Simulation summary

Q: What does MACE-MPA-0 (machine-learned potential) give for the neutral Vac_{S} defect (site 2 of 2) in a sheet of Pt3TeS4Se (relative to the pure elements, supercell of 36 atoms)?
A: The E_f is 1.91 eV.

Q: What does PET-OMAD-S (machine-learned potential) give for a neutral Xe interstitial in CsTe2O6 in Fd-3m (36-atom cell, from the pure elements)?
A: The E_f is 3.63 eV.

Q: What does hybrid DFT (HSE06) give for the neutral Vac_{Zn} defect (site 3 of 4) in Ca3LaZn8 in No. 143 (relative to the pure elements, supercell of 36 atoms) (remark: doubtful: it includes the strain energy of another functional's geometry)?
A: The E_f is 0.98 eV.

Q: What does r2SCAN+SOC give for the neutral Vac_{Hf} defect in Hf2Pd9Sn in No. 123 (relative to the pure elements, supercell of 24 atoms) (remark: doubtful: it includes the strain energy of another functional's geometry)?
A: The E_f is 4.85 eV.

Q: What does SevenNet-l3i5 (machine-learned potential) give for the neutral Vac_{Cu} defect in Cu2CdSnS3Se in No. 8 (relative to the pure elements, supercell of 32 atoms)?
A: The E_f is 0.61 eV.

Q: What does TM give for the neutral Sr_{i} defect in SrCaSn in No. 157 (relative to the pure elements, supercell of 27 atoms) (remark: doubtful: it includes the strain energy of another functional's geometry)?
A: The E_f is 2.45 eV.

Task: estimate the DFT (LDA) result for the neutral Ga_{Cr} defect in MgCrGaS4 in No. 74 (relative to the pure elements, supercell of 28 atoms) (remark: doubtful: it includes the strain energy of another functional's geometry).
Answer: E_f 0.16 eV

Task: estimate the DFT-PBEsol result for the neutral Vac_{Pt} defect (next to 8 Ni and 4 Pt) in NiPt in No. 12 (Ni-rich limit, 32-atom supercell) (remark: doubtful: it relaxed to a cell whose proportions differ from the given one's by over 8%).
Answer: E_f 1.74 eV

Task: estimate the PBEsol+D3(BJ) result for the neutral Cu_{i} defect in NaAg2SbBr6 in No. 146 (relative to the pure elements, supercell of 30 atoms) (remark: doubtful: it includes the strain energy of another functional's geometry).
Answer: E_f 1.90 eV

Q: What does r2SCAN+SOC give for the neutral Vac_{Ti} defect (site 2 of 4) in Ti6InBi in No. 38 (relative to the pure elements, supercell of 32 atoms) (remark: doubtful: it includes the strain energy of another functional's geometry)?
A: The E_f is 1.35 eV.

Task: estimate the r2SCAN+SOC result for the neutral B_{i} defect in Zr4IrGa in No. 97 (relative to the pure elements, supercell of 24 atoms) (remark: doubtful: it includes the strain energy of another functional's geometry).
Answer: E_f 0.28 eV

Task: estimate the DFT (r2SCAN) result for a neutral Ca-on-Au antisite in BaCaAu2 in Fm-3m (32-atom cell, from the pure elements).
Answer: E_f 1.83 eV

Task: estimate the SevenNet-l3i5 (machine-learned potential) result for a neutral Cu interstitial in Sc4ZrCu in P4/mmm (24-atom cell, from the pure elements).
Answer: E_f 0.66 eV

Task: estimate the PET-OMat-S+D3(BJ) (machine-learned potential) result for a neutral Cl vacancy in a sheet of ZrBrCl (36-atom cell, from the pure elements).
Answer: E_f 4.31 eV

Task: estimate the DFT (LDA) result for the neutral Y_{Mg} defect in Mg2YAg in No. 63 (relative to the pure elements, supercell of 32 atoms) (remark: doubtful: it includes the strain energy of another functional's geometry).
Answer: E_f 0.33 eV

Q: What does PET-OMat-S (machine-learned potential) give for the neutral Vac_{Se} defect (site 2 of 2) in TiPt2S2Se4 in No. 164 (relative to the pure elements, supercell of 36 atoms) (remark: doubtful: it includes the strain energy of another functional's geometry)?
A: The E_f is 1.54 eV.

Q: What does vdW-DF3-opt1 give for a neutral In interstitial in In3PAs2 in Cm (36-atom cell, from the pure elements) (remark: doubtful: it includes the strain energy of another functional's geometry)?
A: The E_f is 1.69 eV.

Task: estimate the PBEsol+D3(BJ) result for the neutral Kr_{i} defect in SrLu2O4 in No. 63 (relative to the pure elements, supercell of 28 atoms) (remark: doubtful: it includes the strain energy of another functional's geometry).
Answer: E_f 6.25 eV

Q: What does hybrid DFT (HSE06) give for a neutral He interstitial in Bi2O3 in Pbcn (40-atom cell, Bi-rich) (remark: doubtful: it includes the strain energy of another functional's geometry)?
A: The E_f is 0.76 eV.

Task: estimate the optB88-vdW result for a neutral N interstitial in Hf2TiGe2 in P4/mbm (30-atom cell, from the pure elements).
Answer: E_f -3.58 eV

Task: estimate the DFT-PBEsol result for the neutral As_{P} defect in In3GaP2As2 in No. 42 (relative to the pure elements, supercell of 32 atoms).
Answer: E_f 0.06 eV

Q: What does PET-MAD-S 1.6 (machine-learned potential) give for the neutral Vac_{Ge} defect (site 4 of 5) in Sn2Ge5C in No. 6 (relative to the pure elements, supercell of 32 atoms) (remark: doubtful: a label or description may not fit the structure that was computed)?
A: The E_f is 0.54 eV.

Q: What does r2SCAN+rVV10 give for the neutral In_{Au} defect in Ni2AuIn in No. 123 (relative to the pure elements, supercell of 32 atoms)?
A: The E_f is 0.09 eV.

Task: estimate the DFT (r2SCAN) result for the neutral B_{Rh} defect in LaRh2B2N in No. 139 (relative to the pure elements, supercell of 30 atoms).
Answer: E_f 3.57 eV